Relaxed structures from a DFT study of La at the Σ5 (210)[001] symmetric tilt grain boundary in bcc Mo

They can include metastable forms and reference structures, such as a clean host or a free molecule. Learned potentials proposed many of the starting structures, and made any amorphous part.

A periodic cell (LaMo145), relaxed in r2SCAN with the first 21 atoms held:
146
Lattice="12.6031 0 0 0 7.0453 0 0 0 26.1918" pbc="T T T"
Mo 9.452 1.679 0
Mo 4.401 1.765 0.131
Mo 6.965 1.769 0.29
Mo 2.405 4.184 1.033
Mo 5.536 4.225 1.046
Mo 8.645 4.182 1.039
Mo 11.814 4.15 1.012
Mo 0.781 6.439 1.406
Mo 10.29 6.401 1.434
Mo 7.126 6.347 1.508
Mo 3.927 6.376 1.476
Mo 11.779 6.347 24.684
Mo 2.375 6.376 24.716
Mo 5.52 6.439 24.786
Mo 8.614 6.401 24.758
Mo 0.765 4.225 25.146
Mo 3.897 4.184 25.158
Mo 7.091 4.15 25.18
Mo 10.26 4.182 25.152
Mo 11.94 1.769 25.902
Mo 1.901 1.765 26.061
Mo 11.828 1.416 2.272
Mo 2.425 1.401 2.363
Mo 8.669 1.383 2.439
Mo 5.529 1.377 2.472
Mo 0.816 3.525 3.034
Mo 10.249 3.516 3.031
Mo 3.974 3.525 3.06
Mo 7.096 3.514 3.073
Mo 5.526 5.642 3.723
Mo 8.688 5.641 3.701
Mo 2.379 5.659 3.699
Mo 11.841 5.663 3.661
Mo 0.806 0.686 4.404
Mo 3.944 0.686 4.446
Mo 7.108 0.675 4.439
Mo 10.275 0.68 4.418
Mo 2.374 2.821 5.138
Mo 8.687 2.812 5.141
Mo 11.841 2.819 5.106
Mo 5.524 2.818 5.17
Mo 0.807 4.927 5.818
Mo 3.946 4.922 5.834
Mo 7.106 4.922 5.828
Mo 10.269 4.916 5.805
Mo 2.372 7.031 6.548
Mo 5.519 7.021 6.534
Mo 8.693 7.019 6.513
Mo 11.845 7.032 6.51
Mo 0.806 2.099 7.236
Mo 7.105 2.077 7.226
Mo 10.264 2.086 7.24
Mo 3.95 2.091 7.272
Mo 2.377 4.2 7.948
Mo 5.526 4.191 7.92
Mo 8.687 4.188 7.881
Mo 11.841 4.201 7.905
Mo 0.809 6.343 8.649
Mo 7.104 6.323 8.62
Mo 10.28 6.335 8.616
Mo 3.933 6.334 8.653
Mo 5.49 1.371 9.339
Mo 8.719 1.379 9.31
Mo 2.361 1.356 9.41
Mo 11.859 1.371 9.359
Mo 7.111 3.442 9.986
Mo 0.792 3.506 10.021
Mo 3.954 3.505 10.046
Mo 10.249 3.504 10.002
Mo 8.731 5.569 10.549
Mo 5.494 5.545 10.626
Mo 11.811 5.624 10.677
Mo 2.349 5.601 10.81
Mo 3.835 0.626 11.649
Mo 10.385 0.677 11.603
Mo 0.823 0.633 11.679
La 7.096 0.515 11.962
Mo 5.495 2.841 12.084
Mo 8.746 2.82 12.071
Mo 2.357 2.912 12.077
Mo 11.814 2.931 12.06
Mo 7.308 4.899 12.739
Mo 9.872 5.381 12.945
Mo 4.774 5.307 13.143
Mo 12.347 5.396 13.201
Mo 2.292 5.32 13.389
Mo 0.798 2.901 14.142
Mo 10.283 2.938 14.143
Mo 3.883 2.893 14.165
Mo 7.025 2.864 14.225
Mo 2.332 0.733 14.607
Mo 11.801 0.728 14.556
Mo 5.44 0.73 14.743
Mo 8.716 0.705 14.684
Mo 7.037 5.703 15.358
Mo 10.291 5.687 15.477
Mo 0.784 5.7 15.586
Mo 3.908 5.703 15.574
Mo 2.342 3.564 16.199
Mo 5.476 3.587 16.196
Mo 8.649 3.587 16.161
Mo 11.82 3.559 16.171
Mo 0.77 1.438 16.834
Mo 10.21 1.428 16.813
Mo 3.929 1.433 16.863
Mo 7.071 1.42 16.854
Mo 8.639 6.382 17.548
Mo 11.79 6.393 17.547
Mo 2.35 6.391 17.576
Mo 5.518 6.382 17.58
Mo 0.771 4.248 18.283
Mo 3.928 4.252 18.297
Mo 7.077 4.26 18.255
Mo 10.219 4.253 18.251
Mo 8.643 2.147 18.948
Mo 11.793 2.141 18.942
Mo 2.349 2.14 18.967
Mo 5.503 2.143 18.97
Mo 10.207 0.032 19.642
Mo 0.769 0.032 19.656
Mo 3.938 0.032 19.682
Mo 7.074 0.028 19.677
Mo 2.353 4.968 20.377
Mo 5.505 4.962 20.393
Mo 8.643 4.966 20.373
Mo 11.791 4.97 20.355
Mo 0.767 2.859 21.027
Mo 10.214 2.858 21.03
Mo 3.925 2.855 21.072
Mo 7.071 2.859 21.078
Mo 11.793 0.713 21.745
Mo 2.355 0.712 21.768
Mo 5.503 0.716 21.796
Mo 8.635 0.715 21.773
Mo 0.772 5.669 22.472
Mo 3.93 5.681 22.508
Mo 7.071 5.688 22.53
Mo 10.215 5.674 22.476
Mo 2.33 3.545 23.136
Mo 8.661 3.545 23.147
Mo 11.809 3.541 23.113
Mo 5.494 3.541 23.167
Mo 0.766 1.397 23.717
Mo 10.237 1.408 23.744
Mo 3.873 1.415 23.83
Mo 7.084 1.431 23.92

A periodic cell (LaMo145), relaxed in r2SCAN with the first 21 atoms held:
146
Lattice="12.6031 0 0 0 7.0453 0 0 0 26.1918" pbc="T T T"
Mo 9.452 1.679 0
Mo 4.401 1.765 0.131
Mo 6.965 1.769 0.29
Mo 2.405 4.184 1.033
Mo 5.536 4.225 1.046
Mo 8.645 4.182 1.039
Mo 11.814 4.15 1.012
Mo 0.781 6.439 1.406
Mo 10.29 6.401 1.434
Mo 7.126 6.347 1.508
Mo 3.927 6.376 1.476
Mo 11.779 6.347 24.684
Mo 2.375 6.376 24.716
Mo 5.52 6.439 24.786
Mo 8.614 6.401 24.758
Mo 0.765 4.225 25.146
Mo 3.897 4.184 25.158
Mo 7.091 4.15 25.18
Mo 10.26 4.182 25.152
Mo 11.94 1.769 25.902
Mo 1.901 1.765 26.061
Mo 11.823 1.412 2.268
Mo 2.428 1.4 2.362
Mo 8.663 1.384 2.444
Mo 5.529 1.377 2.474
Mo 0.816 3.516 3.019
Mo 10.243 3.514 3.029
Mo 3.976 3.528 3.067
Mo 7.093 3.515 3.079
Mo 11.838 5.654 3.649
Mo 5.529 5.646 3.735
Mo 8.681 5.64 3.706
Mo 2.381 5.657 3.693
Mo 0.805 0.683 4.4
Mo 3.949 0.685 4.44
Mo 10.268 0.672 4.405
Mo 7.103 0.683 4.46
Mo 2.381 2.819 5.128
Mo 11.833 2.809 5.093
Mo 5.524 2.823 5.181
Mo 8.68 2.812 5.151
Mo 0.809 4.914 5.798
Mo 3.952 4.931 5.84
Mo 7.102 4.921 5.843
Mo 10.258 4.913 5.801
Mo 2.38 7.03 6.528
Mo 8.68 7.016 6.524
Mo 11.836 7.018 6.48
Mo 5.523 7.03 6.572
Mo 0.802 2.084 7.233
Mo 10.256 2.072 7.207
Mo 3.949 2.098 7.254
Mo 7.105 2.088 7.276
Mo 2.379 4.199 7.918
Mo 8.68 4.187 7.907
Mo 11.832 4.184 7.861
Mo 5.527 4.2 7.967
Mo 0.82 6.331 8.612
Mo 10.255 6.316 8.602
Mo 3.954 6.342 8.667
Mo 7.083 6.333 8.658
Mo 8.641 1.368 9.329
Mo 11.864 1.372 9.296
Mo 2.397 1.366 9.37
Mo 5.509 1.357 9.423
Mo 10.258 3.436 9.971
Mo 0.789 3.497 10.001
Mo 3.94 3.506 10.034
Mo 7.103 3.502 10.048
Mo 11.877 5.564 10.542
Mo 8.643 5.544 10.609
Mo 2.347 5.619 10.692
Mo 5.502 5.601 10.817
Mo 0.927 0.671 11.602
Mo 3.969 0.621 11.691
Mo 6.981 0.625 11.656
La 10.245 0.519 11.951
Mo 8.641 2.835 12.081
Mo 11.888 2.819 12.067
Mo 2.361 2.922 12.062
Mo 5.51 2.909 12.084
Mo 10.415 4.903 12.706
Mo 0.374 5.368 12.961
Mo 7.885 5.311 13.125
Mo 2.852 5.373 13.222
Mo 5.41 5.319 13.395
Mo 0.837 2.929 14.143
Mo 3.949 2.892 14.148
Mo 7.035 2.893 14.168
Mo 10.187 2.87 14.216
Mo 2.36 0.72 14.565
Mo 5.49 0.732 14.618
Mo 8.597 0.725 14.735
Mo 11.87 0.707 14.68
Mo 10.203 5.7 15.34
Mo 0.844 5.687 15.482
Mo 3.938 5.698 15.599
Mo 7.06 5.7 15.572
Mo 2.375 3.556 16.176
Mo 5.494 3.56 16.209
Mo 8.631 3.586 16.188
Mo 11.808 3.59 16.151
Mo 0.766 1.427 16.811
Mo 10.224 1.419 16.837
Mo 3.928 1.435 16.851
Mo 7.081 1.429 16.865
Mo 11.796 6.383 17.535
Mo 2.347 6.388 17.555
Mo 5.505 6.386 17.59
Mo 8.666 6.381 17.572
Mo 0.777 4.25 18.246
Mo 10.229 4.261 18.231
Mo 3.93 4.245 18.303
Mo 7.078 4.249 18.304
Mo 11.8 2.146 18.932
Mo 2.352 2.139 18.95
Mo 5.501 2.137 18.983
Mo 8.648 2.142 18.961
Mo 0.771 0.03 19.634
Mo 10.221 0.026 19.642
Mo 3.928 0.029 19.682
Mo 7.08 0.029 19.697
Mo 11.8 4.968 20.348
Mo 2.35 4.966 20.369
Mo 5.505 4.96 20.401
Mo 8.651 4.962 20.383
Mo 0.77 2.856 21.015
Mo 10.221 2.858 21.029
Mo 3.923 2.853 21.07
Mo 7.073 2.853 21.093
Mo 11.797 0.714 21.738
Mo 2.355 0.713 21.762
Mo 5.5 0.711 21.803
Mo 8.64 0.712 21.779
Mo 0.772 5.669 22.461
Mo 3.927 5.676 22.509
Mo 7.074 5.684 22.537
Mo 10.222 5.673 22.478
Mo 2.328 3.545 23.133
Mo 11.812 3.54 23.108
Mo 5.493 3.536 23.172
Mo 8.666 3.541 23.153
Mo 0.766 1.395 23.716
Mo 10.241 1.405 23.745
Mo 3.871 1.415 23.826
Mo 7.085 1.429 23.92

A periodic cell (LaMo145), relaxed in r2SCAN with the first 21 atoms held:
146
Lattice="12.6031 0 0 0 7.0453 0 0 0 26.1918" pbc="T T T"
Mo 9.452 1.679 0
Mo 4.401 1.765 0.131
Mo 6.965 1.769 0.29
Mo 2.405 4.184 1.033
Mo 5.536 4.225 1.046
Mo 8.645 4.182 1.039
Mo 11.814 4.15 1.012
Mo 0.781 6.439 1.406
Mo 10.29 6.401 1.434
Mo 7.126 6.347 1.508
Mo 3.927 6.376 1.476
Mo 11.779 6.347 24.684
Mo 2.375 6.376 24.716
Mo 5.52 6.439 24.786
Mo 8.614 6.401 24.758
Mo 0.765 4.225 25.146
Mo 3.897 4.184 25.158
Mo 7.091 4.15 25.18
Mo 10.26 4.182 25.152
Mo 11.94 1.769 25.902
Mo 1.901 1.765 26.061
Mo 11.813 1.414 2.272
Mo 2.421 1.399 2.358
Mo 8.668 1.386 2.446
Mo 5.532 1.377 2.472
Mo 0.806 3.516 3.018
Mo 10.24 3.524 3.045
Mo 3.974 3.521 3.054
Mo 7.096 3.515 3.079
Mo 2.372 5.65 3.68
Mo 5.53 5.642 3.722
Mo 8.681 5.649 3.72
Mo 11.827 5.661 3.662
Mo 0.792 0.684 4.399
Mo 3.943 0.677 4.423
Mo 10.261 0.681 4.422
Mo 7.106 0.682 4.461
Mo 2.368 2.812 5.114
Mo 11.821 2.818 5.106
Mo 5.526 2.817 5.168
Mo 8.682 2.82 5.165
Mo 0.789 4.916 5.796
Mo 3.946 4.921 5.817
Mo 7.106 4.921 5.843
Mo 10.251 4.926 5.825
Mo 2.36 7.02 6.497
Mo 5.527 7.02 6.534
Mo 11.817 7.032 6.511
Mo 8.683 7.028 6.564
Mo 0.79 2.086 7.234
Mo 3.942 2.076 7.218
Mo 10.248 2.097 7.245
Mo 7.097 2.088 7.275
Mo 2.365 4.187 7.87
Mo 5.524 4.19 7.918
Mo 11.819 4.2 7.907
Mo 8.677 4.2 7.96
Mo 0.769 6.334 8.611
Mo 3.941 6.322 8.613
Mo 7.115 6.333 8.657
Mo 10.242 6.342 8.656
Mo 2.326 1.375 9.303
Mo 5.552 1.371 9.338
Mo 8.685 1.356 9.416
Mo 11.794 1.369 9.363
Mo 3.929 3.44 9.978
Mo 0.794 3.5 10.002
Mo 7.088 3.502 10.046
Mo 10.251 3.505 10.027
Mo 2.31 5.569 10.544
Mo 5.551 5.545 10.618
Mo 11.839 5.624 10.681
Mo 8.694 5.598 10.815
Mo 0.65 0.671 11.604
Mo 7.202 0.629 11.651
Mo 10.213 0.628 11.687
La 3.937 0.521 11.96
Mo 2.296 2.822 12.07
Mo 5.544 2.845 12.082
Mo 8.679 2.906 12.083
Mo 11.825 2.93 12.062
Mo 3.752 4.906 12.712
Mo 1.185 5.366 12.957
Mo 6.276 5.331 13.139
Mo 11.306 5.386 13.206
Mo 8.75 5.319 13.393
Mo 0.736 2.931 14.145
Mo 10.225 2.897 14.146
Mo 3.987 2.876 14.22
Mo 7.136 2.901 14.165
Mo 8.679 0.736 14.614
Mo 11.814 0.721 14.56
Mo 2.3 0.709 14.683
Mo 5.573 0.734 14.743
Mo 3.966 5.706 15.35
Mo 0.722 5.689 15.478
Mo 7.104 5.705 15.577
Mo 10.229 5.699 15.593
Mo 2.357 3.59 16.155
Mo 5.531 3.592 16.195
Mo 8.666 3.567 16.205
Mo 11.79 3.557 16.173
Mo 0.794 1.429 16.811
Mo 3.937 1.424 16.846
Mo 10.232 1.437 16.842
Mo 7.078 1.434 16.866
Mo 2.366 6.385 17.541
Mo 11.817 6.391 17.549
Mo 5.492 6.385 17.58
Mo 8.655 6.391 17.584
Mo 0.784 4.254 18.246
Mo 3.932 4.263 18.244
Mo 10.231 4.247 18.292
Mo 7.08 4.254 18.305
Mo 2.357 2.148 18.939
Mo 11.806 2.14 18.945
Mo 5.503 2.146 18.968
Mo 8.651 2.14 18.975
Mo 0.789 0.033 19.635
Mo 3.931 0.03 19.659
Mo 7.067 0.034 19.697
Mo 10.225 0.031 19.666
Mo 2.358 4.97 20.361
Mo 5.501 4.964 20.393
Mo 8.649 4.965 20.391
Mo 11.808 4.969 20.357
Mo 0.778 2.859 21.014
Mo 10.224 2.856 21.045
Mo 3.926 2.86 21.055
Mo 7.071 2.856 21.093
Mo 11.801 0.712 21.746
Mo 2.359 0.718 21.755
Mo 5.499 0.717 21.796
Mo 8.638 0.712 21.787
Mo 0.78 5.672 22.462
Mo 3.927 5.683 22.499
Mo 7.069 5.686 22.536
Mo 10.222 5.671 22.488
Mo 2.333 3.55 23.128
Mo 11.817 3.54 23.114
Mo 5.491 3.542 23.165
Mo 8.663 3.54 23.158
Mo 0.772 1.397 23.715
Mo 10.243 1.406 23.745
Mo 3.872 1.417 23.826
Mo 7.08 1.431 23.92

A periodic cell (LaMo145), relaxed in r2SCAN with the first 21 atoms held:
146
Lattice="12.6031 0 0 0 7.0453 0 0 0 26.1918" pbc="T T T"
Mo 9.452 1.679 0
Mo 4.401 1.765 0.131
Mo 6.965 1.769 0.29
Mo 2.405 4.184 1.033
Mo 5.536 4.225 1.046
Mo 8.645 4.182 1.039
Mo 11.814 4.15 1.012
Mo 0.781 6.439 1.406
Mo 10.29 6.401 1.434
Mo 7.126 6.347 1.508
Mo 3.927 6.376 1.476
Mo 11.779 6.347 24.684
Mo 2.375 6.376 24.716
Mo 5.52 6.439 24.786
Mo 8.614 6.401 24.758
Mo 0.765 4.225 25.146
Mo 3.897 4.184 25.158
Mo 7.091 4.15 25.18
Mo 10.26 4.182 25.152
Mo 11.94 1.769 25.902
Mo 1.901 1.765 26.061
Mo 11.818 1.411 2.27
Mo 2.429 1.399 2.361
Mo 8.663 1.382 2.444
Mo 5.532 1.375 2.473
Mo 0.813 3.513 3.016
Mo 10.24 3.514 3.031
Mo 3.978 3.522 3.059
Mo 7.094 3.517 3.084
Mo 11.833 5.652 3.65
Mo 2.381 5.65 3.684
Mo 5.528 5.646 3.735
Mo 8.68 5.644 3.715
Mo 0.8 0.675 4.386
Mo 3.949 0.682 4.445
Mo 10.262 0.677 4.418
Mo 7.104 0.681 4.455
Mo 2.376 2.811 5.122
Mo 11.829 2.809 5.094
Mo 5.529 2.822 5.18
Mo 8.675 2.815 5.156
Mo 0.801 4.912 5.792
Mo 3.953 4.918 5.831
Mo 10.251 4.912 5.807
Mo 7.102 4.928 5.851
Mo 2.376 7.016 6.505
Mo 8.677 7.027 6.547
Mo 11.827 7.017 6.481
Mo 5.527 7.028 6.571
Mo 0.798 2.071 7.197
Mo 10.253 2.081 7.244
Mo 3.944 2.085 7.266
Mo 7.099 2.095 7.262
Mo 2.374 4.185 7.891
Mo 8.676 4.196 7.933
Mo 11.829 4.183 7.863
Mo 5.527 4.198 7.965
Mo 0.795 6.315 8.595
Mo 3.966 6.33 8.648
Mo 10.231 6.329 8.622
Mo 7.097 6.34 8.673
Mo 2.405 1.365 9.318
Mo 11.787 1.37 9.297
Mo 5.538 1.355 9.419
Mo 8.651 1.365 9.384
Mo 0.787 3.433 9.961
Mo 3.939 3.496 10.038
Mo 7.102 3.505 10.04
Mo 10.255 3.494 10.011
Mo 11.774 5.562 10.546
Mo 2.407 5.545 10.59
Mo 8.699 5.616 10.708
Mo 5.535 5.598 10.81
Mo 4.058 0.632 11.644
Mo 10.111 0.659 11.617
Mo 7.072 0.617 11.699
La 0.79 0.526 11.943
Mo 2.401 2.837 12.075
Mo 11.76 2.822 12.072
Mo 5.526 2.904 12.083
Mo 8.676 2.918 12.07
Mo 0.672 4.909 12.677
Mo 10.712 5.352 12.989
Mo 3.189 5.336 13.105
Mo 8.226 5.361 13.245
Mo 5.659 5.317 13.386
Mo 0.815 2.879 14.209
Mo 3.986 2.903 14.163
Mo 7.077 2.887 14.152
Mo 10.182 2.921 14.152
Mo 5.525 0.732 14.617
Mo 8.656 0.716 14.577
Mo 2.417 0.727 14.723
Mo 11.75 0.71 14.686
Mo 0.796 5.701 15.326
Mo 10.174 5.687 15.497
Mo 3.957 5.7 15.564
Mo 7.08 5.696 15.606
Mo 2.374 3.592 16.176
Mo 5.517 3.561 16.207
Mo 8.634 3.552 16.187
Mo 11.798 3.587 16.154
Mo 0.778 1.42 16.827
Mo 10.236 1.423 16.824
Mo 3.926 1.431 16.855
Mo 7.078 1.432 16.859
Mo 11.812 6.382 17.538
Mo 2.341 6.385 17.561
Mo 5.505 6.385 17.588
Mo 8.658 6.384 17.569
Mo 0.776 4.262 18.222
Mo 7.079 4.242 18.315
Mo 10.227 4.25 18.258
Mo 3.932 4.251 18.29
Mo 2.353 2.145 18.948
Mo 11.8 2.143 18.934
Mo 5.504 2.136 18.981
Mo 8.649 2.135 18.963
Mo 0.776 0.026 19.631
Mo 10.225 0.028 19.648
Mo 3.925 0.029 19.678
Mo 7.077 0.027 19.7
Mo 11.801 4.966 20.35
Mo 2.352 4.967 20.369
Mo 5.503 4.96 20.4
Mo 8.652 4.96 20.384
Mo 0.772 2.86 21.012
Mo 10.222 2.853 21.033
Mo 3.924 2.853 21.068
Mo 7.073 2.85 21.093
Mo 11.798 0.713 21.739
Mo 2.353 0.715 21.759
Mo 5.501 0.712 21.803
Mo 8.638 0.708 21.782
Mo 0.773 5.671 22.462
Mo 3.924 5.677 22.505
Mo 7.071 5.679 22.539
Mo 10.223 5.67 22.479
Mo 2.328 3.545 23.131
Mo 11.814 3.539 23.11
Mo 5.491 3.536 23.172
Mo 8.665 3.539 23.156
Mo 0.767 1.395 23.716
Mo 10.244 1.403 23.744
Mo 3.869 1.415 23.827
Mo 7.083 1.428 23.917

A periodic cell (LaMo145), relaxed in r2SCAN with the first 21 atoms held:
146
Lattice="12.6031 0 0 0 7.0453 0 0 0 26.1918" pbc="T T T"
Mo 9.452 1.679 0
Mo 4.401 1.765 0.131
Mo 6.965 1.769 0.29
Mo 2.405 4.184 1.033
Mo 5.536 4.225 1.046
Mo 8.645 4.182 1.039
Mo 11.814 4.15 1.012
Mo 0.781 6.439 1.406
Mo 10.29 6.401 1.434
Mo 7.126 6.347 1.508
Mo 3.927 6.376 1.476
Mo 11.779 6.347 24.684
Mo 2.375 6.376 24.716
Mo 5.52 6.439 24.786
Mo 8.614 6.401 24.758
Mo 0.765 4.225 25.146
Mo 3.897 4.184 25.158
Mo 7.091 4.15 25.18
Mo 10.26 4.182 25.152
Mo 11.94 1.769 25.902
Mo 1.901 1.765 26.061
Mo 11.825 1.418 2.266
Mo 2.435 1.406 2.364
Mo 8.666 1.39 2.442
Mo 5.537 1.385 2.478
Mo 0.82 3.524 3.017
Mo 10.248 3.523 3.027
Mo 3.983 3.532 3.063
Mo 7.1 3.527 3.082
Mo 11.847 5.667 3.645
Mo 2.391 5.662 3.688
Mo 5.538 5.653 3.734
Mo 8.69 5.654 3.711
Mo 0.815 0.692 4.385
Mo 3.96 0.695 4.444
Mo 10.275 0.689 4.403
Mo 7.111 0.693 4.452
Mo 2.393 2.831 5.124
Mo 8.686 2.83 5.149
Mo 11.846 2.829 5.086
Mo 5.538 2.836 5.186
Mo 0.821 4.935 5.793
Mo 3.969 4.939 5.837
Mo 7.114 4.943 5.849
Mo 10.269 4.931 5.79
Mo 2.397 0.002 6.513
Mo 8.693 7.043 6.536
Mo 11.846 7.043 6.477
Mo 5.54 0.002 6.57
Mo 0.821 2.102 7.205
Mo 10.27 2.108 7.205
Mo 3.965 2.109 7.261
Mo 7.109 2.105 7.262
Mo 2.401 4.212 7.905
Mo 8.697 4.21 7.92
Mo 11.851 4.21 7.863
Mo 5.545 4.215 7.975
Mo 10.261 6.346 8.577
Mo 0.823 6.351 8.599
Mo 7.127 6.347 8.684
Mo 3.981 6.354 8.662
Mo 8.696 1.397 9.343
Mo 11.851 1.4 9.292
Mo 2.394 1.39 9.353
Mo 5.553 1.374 9.427
Mo 0.816 3.51 9.978
Mo 3.957 3.516 10.044
Mo 10.28 3.527 9.979
Mo 7.121 3.513 10.053
Mo 11.871 5.662 10.54
Mo 2.393 5.649 10.617
Mo 8.709 5.648 10.658
Mo 5.543 5.622 10.828
Mo 10.213 0.756 11.396
Mo 0.803 0.7 11.564
Mo 3.999 0.648 11.651
Mo 7.091 0.59 11.705
Mo 8.711 2.823 12.037
Mo 11.869 2.765 12.019
Mo 2.364 2.851 12.049
Mo 5.517 2.909 12.08
Mo 0.827 5.228 12.755
La 10.779 5.43 13.042
Mo 3.216 5.402 13.086
Mo 8.088 5.16 13.229
Mo 5.648 5.3 13.409
Mo 0.758 2.923 14.113
Mo 3.947 2.894 14.136
Mo 10.177 2.725 14.15
Mo 7.045 2.805 14.161
Mo 2.333 0.642 14.536
Mo 5.451 0.706 14.613
Mo 8.627 0.681 14.664
Mo 11.895 0.72 14.69
Mo 0.778 5.648 15.409
Mo 3.93 5.668 15.573
Mo 7.06 5.668 15.598
Mo 10.15 5.654 15.596
Mo 2.346 3.537 16.145
Mo 5.493 3.532 16.2
Mo 8.614 3.515 16.185
Mo 11.776 3.542 16.161
Mo 0.749 1.403 16.789
Mo 3.905 1.411 16.836
Mo 7.06 1.402 16.865
Mo 10.202 1.4 16.856
Mo 2.329 6.368 17.541
Mo 5.484 6.365 17.582
Mo 8.633 6.358 17.591
Mo 11.792 6.364 17.561
Mo 0.762 4.231 18.228
Mo 3.911 4.225 18.287
Mo 7.057 4.217 18.312
Mo 10.21 4.22 18.274
Mo 2.34 2.126 18.939
Mo 11.786 2.124 18.944
Mo 5.482 2.116 18.973
Mo 8.63 2.115 18.971
Mo 0.766 0.011 19.625
Mo 3.908 0.011 19.671
Mo 7.056 0.008 19.707
Mo 10.209 0.006 19.665
Mo 5.487 4.942 20.395
Mo 8.636 4.941 20.392
Mo 11.791 4.949 20.356
Mo 2.34 4.952 20.362
Mo 0.763 2.843 21.012
Mo 10.21 2.839 21.044
Mo 3.909 2.837 21.064
Mo 7.059 2.836 21.098
Mo 11.791 0.7 21.744
Mo 2.345 0.702 21.756
Mo 5.489 0.7 21.798
Mo 8.627 0.697 21.786
Mo 0.766 5.66 22.46
Mo 3.916 5.666 22.501
Mo 7.062 5.67 22.541
Mo 10.214 5.66 22.485
Mo 2.324 3.538 23.13
Mo 11.808 3.53 23.113
Mo 5.486 3.529 23.172
Mo 8.659 3.529 23.161
Mo 0.765 1.387 23.717
Mo 10.238 1.396 23.749
Mo 3.866 1.408 23.826
Mo 7.077 1.421 23.923

A periodic cell (LaMo145), relaxed in r2SCAN with the first 21 atoms held:
146
Lattice="12.6031 0 0 0 7.0453 0 0 0 26.1918" pbc="T T T"
Mo 9.452 1.679 0
Mo 4.401 1.765 0.131
Mo 6.965 1.769 0.29
Mo 2.405 4.184 1.033
Mo 5.536 4.225 1.046
Mo 8.645 4.182 1.039
Mo 11.814 4.15 1.012
Mo 0.781 6.439 1.406
Mo 10.29 6.401 1.434
Mo 7.126 6.347 1.508
Mo 3.927 6.376 1.476
Mo 11.779 6.347 24.684
Mo 2.375 6.376 24.716
Mo 5.52 6.439 24.786
Mo 8.614 6.401 24.758
Mo 0.765 4.225 25.146
Mo 3.897 4.184 25.158
Mo 7.091 4.15 25.18
Mo 10.26 4.182 25.152
Mo 11.94 1.769 25.902
Mo 1.901 1.765 26.061
Mo 11.815 1.419 2.267
Mo 2.426 1.408 2.362
Mo 8.657 1.392 2.444
Mo 5.526 1.389 2.479
Mo 0.809 3.526 3.016
Mo 10.238 3.525 3.03
Mo 3.971 3.537 3.066
Mo 7.089 3.528 3.081
Mo 11.829 5.668 3.646
Mo 2.374 5.668 3.691
Mo 5.522 5.657 3.734
Mo 8.675 5.653 3.709
Mo 0.797 0.696 4.387
Mo 3.942 0.697 4.437
Mo 10.257 0.689 4.404
Mo 7.095 0.696 4.457
Mo 2.371 2.833 5.126
Mo 8.667 2.832 5.15
Mo 11.82 2.83 5.087
Mo 5.514 2.839 5.185
Mo 0.795 4.934 5.785
Mo 3.942 4.945 5.84
Mo 7.087 4.943 5.847
Mo 10.243 4.936 5.8
Mo 2.365 0.002 6.525
Mo 8.663 0.002 6.529
Mo 11.823 0 6.48
Mo 5.508 0.004 6.569
Mo 0.788 2.112 7.201
Mo 10.237 2.104 7.213
Mo 3.94 2.109 7.255
Mo 7.084 2.111 7.267
Mo 2.362 4.214 7.914
Mo 8.658 4.213 7.913
Mo 11.815 4.211 7.868
Mo 5.511 4.218 7.971
Mo 0.796 6.348 8.576
Mo 10.232 6.354 8.603
Mo 3.926 6.35 8.679
Mo 7.071 6.358 8.667
Mo 2.355 1.399 9.344
Mo 11.809 1.401 9.296
Mo 5.497 1.381 9.421
Mo 8.658 1.392 9.358
Mo 0.768 3.528 9.98
Mo 3.93 3.516 10.049
Mo 7.093 3.521 10.046
Mo 10.228 3.512 9.983
Mo 11.785 5.662 10.544
Mo 8.656 5.652 10.62
Mo 2.341 5.649 10.669
Mo 5.521 5.63 10.811
Mo 0.85 0.756 11.407
Mo 10.251 0.7 11.56
Mo 3.956 0.587 11.696
Mo 7.051 0.654 11.658
Mo 2.334 2.845 12.038
Mo 11.769 2.76 12.023
Mo 8.675 2.836 12.051
Mo 5.529 2.907 12.078
Mo 10.165 5.228 12.758
La 0.19 5.43 13.054
Mo 7.761 5.36 13.071
Mo 2.865 5.197 13.266
Mo 5.323 5.302 13.385
Mo 0.852 2.739 14.145
Mo 7.07 2.887 14.142
Mo 10.263 2.916 14.12
Mo 3.971 2.816 14.152
Mo 8.68 0.633 14.538
Mo 5.559 0.701 14.604
Mo 2.379 0.691 14.652
Mo 11.722 0.728 14.696
Mo 10.231 5.65 15.413
Mo 0.856 5.659 15.598
Mo 3.95 5.667 15.601
Mo 7.072 5.666 15.56
Mo 2.393 3.52 16.182
Mo 5.51 3.53 16.198
Mo 8.659 3.534 16.152
Mo 11.833 3.546 16.162
Mo 7.102 1.408 16.84
Mo 10.251 1.403 16.795
Mo 0.799 1.405 16.85
Mo 3.947 1.404 16.857
Mo 8.675 6.365 17.544
Mo 2.373 6.362 17.583
Mo 5.525 6.365 17.579
Mo 11.811 6.367 17.563
Mo 10.24 4.231 18.235
Mo 0.793 4.223 18.269
Mo 3.953 4.22 18.305
Mo 7.097 4.225 18.291
Mo 8.659 2.123 18.947
Mo 11.812 2.127 18.943
Mo 2.371 2.117 18.962
Mo 5.523 2.115 18.972
Mo 10.228 0.011 19.634
Mo 0.785 0.008 19.655
Mo 3.95 0.01 19.691
Mo 7.096 0.012 19.686
Mo 2.367 4.947 20.379
Mo 5.521 4.943 20.394
Mo 8.66 4.948 20.374
Mo 11.807 4.951 20.356
Mo 0.782 2.841 21.027
Mo 10.229 2.843 21.028
Mo 3.938 2.838 21.076
Mo 7.088 2.837 21.084
Mo 11.804 0.701 21.744
Mo 2.367 0.7 21.768
Mo 5.514 0.7 21.798
Mo 8.649 0.701 21.774
Mo 0.782 5.658 22.469
Mo 3.937 5.666 22.511
Mo 7.083 5.673 22.53
Mo 10.229 5.662 22.475
Mo 2.335 3.534 23.139
Mo 11.817 3.53 23.112
Mo 5.5 3.529 23.171
Mo 8.671 3.534 23.15
Mo 0.772 1.386 23.721
Mo 10.245 1.397 23.745
Mo 3.879 1.406 23.832
Mo 7.093 1.424 23.917
